{"compound": "HfMoSn2S8", "space_group": "C2/m", "method": "DFT (PBEsol)", "N(E) within ~0.4 eV of E_F [states/eV per atom]": 0.449}
{"compound": "Nb4Al2CN", "space_group": "P-31m", "method": "DFT (PBEsol)", "N(E) within ~0.4 eV of E_F [states/eV per atom]": 0.395}
{"compound": "Ru2Ir9Co", "space_group": "P4/mmm", "method": "optPBE-vdW", "N(E) within ~0.4 eV of E_F [states/eV per atom]": 1.002, "DOS spin polarization near E_F [%]": -0.47}
{"compound": "IrO2", "space_group": "Pa-3", "method": "HSE12+SOC", "N(E) within ~0.4 eV of E_F [states/eV per atom]": 0.402}
{"compound": "HfV2SnS8", "space_group": "P2/m", "system": "spin-unpolarized", "method": "DFT (r2SCAN)", "N(E) within ~0.4 eV of E_F [states/eV per atom]": 0.629}
{"compound": "TiRuSi", "space_group": "Pnma", "system": "under uniaxial strain of -2% in the [010] direction", "method": "r2SCAN+D3(BJ)", "remark": "doubtful: the average over energy may be far from the value at the Fermi level itself, and can even change the other way", "N(E) within ~0.4 eV of E_F [states/eV per atom]": 0.482}
{"compound": "NbSe2", "space_group": "P6_3/mmc", "method": "optB88-vdW", "N(E) within ~0.4 eV of E_F [states/eV per atom]": 0.629}
{"compound": "Sc4PSeS2", "space_group": "Imma", "system": "Imma chemical order, 62% hetero-pairs", "method": "TASK", "N(E) within ~0.4 eV of E_F [states/eV per atom]": 0.442}
{"compound": "ordered SnS1.25Se0.5Te0.25", "space_group": "P3m1", "system": "under uniaxial strain of -0.75% in the [11-20] direction", "method": "DFT (LDA)", "N(E) within ~0.4 eV of E_F [states/eV per atom]": 0.161}
{"compound": "Cr3MnSe8", "space_group": "R-3m", "system": "(0001) biaxial strain, ε = -4.5%", "method": "DFT (LDA)", "N(E) within ~0.4 eV of E_F [states/eV per atom]": 0.723, "DOS spin polarization near E_F [%]": 45.76, "largest local spin magnetic moment μ_spin [μB]": 2.552}
{"compound": "Al4Zr2C5", "space_group": "R-3m", "method": "DFT (r2SCAN)", "N(E) within ~0.4 eV of E_F [states/eV per atom]": 0.152}
{"compound": "Sc4MnRu", "space_group": "Pmmn", "method": "DFT (PBEsol)", "N(E) within ~0.4 eV of E_F [states/eV per atom]": 1.199, "DOS spin polarization near E_F [%]": -34.60, "largest local spin magnetic moment μ_spin [μB]": 2.604}
{"compound": "Y3Sc2SiTe5", "space_group": "C2/m", "system": "(010) biaxial strain, ε = +1.6%", "method": "DFT (r2SCAN)", "N(E) within ~0.4 eV of E_F [states/eV per atom]": 0.321, "total energy per atom referenced to zero strain [meV/atom]": 6.175, "direction-averaged in-plane stress σ_ip (positive for tension) [GPa]": 1.976}
{"compound": "Cu4SnGeTe6", "space_group": "Cm", "system": "+1% uniaxial strain along [010]", "method": "DFT (r2SCAN)", "N(E) within ~0.4 eV of E_F [states/eV per atom]": 0.190, "total energy per atom referenced to zero strain [meV/atom]": 0.581, "σ (uniaxial, tension positive) [GPa]": 0.717}
{"compound": "UAu2Sn", "space_group": "R-3m", "system": "under uniaxial strain of +2.25% in the [1-100] direction", "method": "DFT (PBEsol)", "N(E) within ~0.4 eV of E_F [states/eV per atom]": 1.726, "largest local spin magnetic moment μ_spin [μB]": 2.036, "total energy per atom referenced to zero strain [meV/atom]": 1.763, "σ (uniaxial, tension positive) [GPa]": 1.066}
{"compound": "Sn3Hg3Se2Te4", "space_group": "C2/m", "system": "C2/m chemical order, 50% hetero-pairs", "method": "MS0", "N(E) within ~0.4 eV of E_F [states/eV per atom]": 0.380}